{"formula": "amorphous TiO2 with 4.1 OH per nm²", "case": "reaction MoCl5 → MoCl4* + Cl* at a full inhibitor layer of 3-hexyne (bound by hexyne + H* → C6H11*; 2.7 per nm²), 1.46 nm² cell", "xc": "optB88-vdW//r²SCAN+rVV10", "remark": "not checked against measurements; one patch of a glass that a learned potential made", "reaction energy to the adsorbed products, relative to the separated reactants [eV]": -0.81}
{"formula": "polar orthorhombic (Pca21) Hf0.5Zr0.5O2 with Ti on 6.25% of the cation sites", "case": "(111) film at +2% biaxial strain, one quasi-random Hf15Zr15Ti2O64 cell, lowest unconstrained path found for polarization reversal in 32 formula units", "xc": "HSE06 on r²SCAN+rVV10 geometries", "calculated electronic band gap (at the transition state) [eV]": 4.98}